DFT-LDA run on InGa2B3N6 in P3m1 finished: effective mass of electrons = 0.50 m0
r²SCAN run on Pb₂ZrSnO₆ (lead zirconium tin oxide) in Amm2 finished: effective mass of electrons = 0.33 m0
RPBE run on Ba₂ZrSnO₆ (barium zirconium tin oxide) in Fm3̄m, [111] axis strained by +1.5%, remaining dimensions unchanged finished: effective mass of electrons = 0.45 m0
GGA-PBEsol run on alarsite (AlAsO₄), (0001) in-plane biaxial strain of +4.5%, no out-of-plane cell relaxation finished: effective mass of electrons = 0.52 m0